Simulation summary

- MgSnF6 (P312): DFT (r2SCAN) frequency of the lowest Γ-point optical mode (negative values denote imaginary frequencies) 132.1 cm-1, direction-averaged optical dielectric constant 2.109, long-wavelength index of refraction (isotropic average) 1.452, double refraction (ne − no) 0.008
- PbCd2S3 (Imm2): DFT (r2SCAN) frequency of the lowest Γ-point optical mode (negative values denote imaginary frequencies) 26.88 cm-1, direction-averaged optical dielectric constant 5.830, long-wavelength index of refraction (isotropic average) 2.414
- Be3N2 (P6_3/mmc), ε_biax = +2.4% in the (0001) plane: hybrid DFT (HSE06) frequency of the lowest Γ-point optical mode (negative values denote imaginary frequencies) 200.7 cm-1
- Ni2Te (Cmcm), ε_biax = +1.5% in the (010) plane: rVV10 frequency of the lowest Γ-point optical mode (negative values denote imaginary frequencies) 72.56 cm-1
- PbSi3Ge4 (R3m), -1.5% biaxial strain in the (0001) plane: DFT (r2SCAN) frequency of the lowest Γ-point optical mode (negative values denote imaginary frequencies) 33.67 cm-1
- BaYF5 (P4/mmm): DFT (r2SCAN) frequency of the lowest Γ-point optical mode (negative values denote imaginary frequencies) 94.58 cm-1, direction-averaged optical dielectric constant 2.548, long-wavelength index of refraction (isotropic average) 1.596, double refraction (ne − no) -0.025
- stannite-type Cu2HgSnS4, under uniaxial strain of +2% in the [110] direction, other dimensions fixed: PET-OMat-S (machine-learned potential) frequency of the lowest Γ-point optical mode (negative values denote imaginary frequencies) 43.05 cm-1
- MgLa2SiO6 (I4/m), ε_biax = -2.4% in the (001) plane: DFT (r2SCAN) frequency of the lowest Γ-point optical mode (negative values denote imaginary frequencies) 82.37 cm-1, direction-averaged optical dielectric constant 4.381, long-wavelength index of refraction (isotropic average) 2.093, double refraction (ne − no) 0.047
- ordered SnS0.2Se0.6Te0.2 (R3m), under uniaxial strain of +1.5% in the [0001] direction, other dimensions fixed: DFT-PBEsol frequency of the lowest Γ-point optical mode (negative values denote imaginary frequencies) 10.48 cm-1
- CoPt8 (I4/mmm), ε_biax = -0.75% in the (001) plane: DFT-PBEsol frequency of the lowest Γ-point optical mode (negative values denote imaginary frequencies) 91.66 cm-1
- TiTe3 (P21/m), at 2 GPa: HSE06+D3(BJ) frequency of the lowest Γ-point optical mode (negative values denote imaginary frequencies) 43.63 cm-1
- Ti2TaMo3 (Cmmm): DFT-PBEsol frequency of the lowest Γ-point optical mode (negative values denote imaginary frequencies) 121.2 cm-1
- SrTiPt2Ga (I-4m2), ε_biax = -0.5% in the (001) plane: hybrid DFT (HSE06) frequency of the lowest Γ-point optical mode (negative values denote imaginary frequencies) 93.70 cm-1
- ZnIn2SnN4 (I-4), constrained to the ZnGa2SnN4 lattice: DFT-PBEsol frequency of the lowest Γ-point optical mode (negative values denote imaginary frequencies) 102.0 cm-1
- MgSc2Se (R-3m): DFT-PBEsol frequency of the lowest Γ-point optical mode (negative values denote imaginary frequencies) 144.9 cm-1, phonon-limited in-plane resistivity ρab at 300 K 35.74 μΩ-cm, c-axis electron-phonon resistivity at 300 K 35.44 μΩ-cm, λ 0.257, electronic MFP λe (T = 300 K) 6.016 nm
- HfCo2ZnGe2 (P-3m1): DFT-PBEsol frequency of the lowest Γ-point optical mode (negative values denote imaginary frequencies) 108.3 cm-1, phonon-limited in-plane resistivity ρab at 300 K 44.92 μΩ-cm, c-axis electron-phonon resistivity at 300 K 50.52 μΩ-cm, λ 0.664, electronic MFP λe (T = 300 K) 2.977 nm
- YIr (P6_3/mmc): hybrid DFT (HSE06) (remark: doubtful: it relaxed to a cell whose proportions differ from the given one's by over 8%) frequency of the lowest Γ-point optical mode (negative values denote imaginary frequencies) 72.29 cm-1
- PbSnTe2 (R3m): SevenNet-0 (machine-learned potential) frequency of the lowest Γ-point optical mode (negative values denote imaginary frequencies) 40.79 cm-1
- LaAlTe2 (Pm): DFT (r2SCAN) frequency of the lowest Γ-point optical mode (negative values denote imaginary frequencies) 76.91 cm-1
- Ti2GaN (R-3m): DFT-PBEsol frequency of the lowest Γ-point optical mode (negative values denote imaginary frequencies) 133.1 cm-1, phonon-limited in-plane resistivity ρab at 300 K 21.88 μΩ-cm, c-axis electron-phonon resistivity at 300 K 21.49 μΩ-cm, λ 0.277, electronic MFP λe (T = 300 K) 8.484 nm
- GaBiSe (P2_1/m): HSE06+D3(BJ) frequency of the lowest Γ-point optical mode (negative values denote imaginary frequencies) 41.98 cm-1
- SiS2 (P42/nmc): r2SCAN+D3(BJ) frequency of the lowest Γ-point optical mode (negative values denote imaginary frequencies) 44.98 cm-1, orientation-averaged phonon thermal conductivity at 300 K 49.54 W/(m K), lattice thermal conductivity κ⊥ (normal to c) at 300 K 73.57 W/(m K), c-axis lattice thermal conductivity at 300 K 1.477 W/(m K), lattice thermal conductivity (κxx + κyy + κzz)/3 at 300 K with one isotope per element 51.49 W/(m K)
- ordered In0.8Al0.2Sb (R3m): DFT-PBEsol frequency of the lowest Γ-point optical mode (negative values denote imaginary frequencies) 25.15 cm-1
- B2NP (P3m1), ε_biax = +2% in the (10-10) plane: GFN1-xTB (tight binding) frequency of the lowest Γ-point optical mode (negative values denote imaginary frequencies) 272.1 cm-1
- LaRhPb3 (I4mm): DFT-PBEsol frequency of the lowest Γ-point optical mode (negative values denote imaginary frequencies) 51.06 cm-1
- Zn2Si (Fm-3m): DFT-PBEsol frequency of the lowest Γ-point optical mode (negative values denote imaginary frequencies) 138.4 cm-1
- ordered Sr0.5Ca0.5HfN2 (P4mm): DFT (r2SCAN) frequency of the lowest Γ-point optical mode (negative values denote imaginary frequencies) -60.39 cm-1, direction-averaged optical dielectric constant 6.003, long-wavelength index of refraction (isotropic average) 2.450, double refraction (ne − no) 0.035
- FeGe2 (I4/mcm): MACE-MPA-0 (machine-learned potential) frequency of the lowest Γ-point optical mode (negative values denote imaginary frequencies) 117.3 cm-1
- Sn3Pb5O12 (P1), ε_biax = -0.5% in the (001) plane: DFT (r2SCAN) frequency of the lowest Γ-point optical mode (negative values denote imaginary frequencies) 45.37 cm-1
- FeCo2AlC (P4/mmm), ε_biax = -1% in the (100) plane: MACE-MPA-0 (machine-learned potential) frequency of the lowest Γ-point optical mode (negative values denote imaginary frequencies) 129.9 cm-1
- NiPtSn2 (P-3m1): DFT (r2SCAN) frequency of the lowest Γ-point optical mode (negative values denote imaginary frequencies) 118.0 cm-1
- Sr2CaPbTe4 (P2/m), uniaxial strain ε = +1% along [001]: hybrid DFT (HSE06) frequency of the lowest Γ-point optical mode (negative values denote imaginary frequencies) 41.11 cm-1